Simulation summary

triclinic C14H16N2O6 in P-1, pressure: 4 GPa; rVV10 (remark: doubtful: the cell isn't fully relaxed); lowest optical phonon at the zone centre (negative if imaginary) 81.97 cm⁻¹
orthorhombic Mn2FeSn3 in Cmmm; GGA-PBEsol; lowest optical phonon at the zone centre (negative if imaginary) 101.2 cm⁻¹
tetragonal PdSi2 in I4/mmm; PET-MAD-S 1.6 (machine-learned potential) (remark: doubtful: it relaxed to a cell whose proportions differ from the given one's by over 8%); lowest optical phonon at the zone centre (negative if imaginary) 150.8 cm⁻¹
rhombohedral CaLa2RhO6 in R-3; MACE-MPA-0 (machine-learned potential); lowest optical phonon at the zone centre (negative if imaginary) 87.24 cm⁻¹
hexagonal La3Sb2Te in P63/mmc; PET-MAD-S 1.6 (machine-learned potential); lowest optical phonon at the zone centre (negative if imaginary) 30.00 cm⁻¹
Ba2PdS in R-3m; GGA-PBEsol; lowest optical phonon at the zone centre (negative if imaginary) 68.50 cm⁻¹
rhombohedral Sr3Sb2O4Te2 in R-3m; MACE-MPA-0+D3(BJ) (machine-learned potential); lowest optical phonon at the zone centre (negative if imaginary) -58.23 cm⁻¹
monoclinic UCd2P2O10 in C2/m; PBEsol+U; lowest optical phonon at the zone centre (negative if imaginary) 49.48 cm⁻¹